Simulation summary

formula & system & method & Ta–O(ligand) bond length [Å] & shortest tantalum–hydroxide bond length [Å] & longest Ta–OH bond [Å] & bond length R(Ta–OH₂) [Å] \\
\hline
aqueous [Ta(NO2)(OH)4(H2O)] & distorted octahedral, singlet, ligand bound by 1 O; ligand, in any protonation state: nitrite & B3LYP-D4/C-PCM with no outer waters & 2.189 & 1.912 & 1.935 & 2.288 \\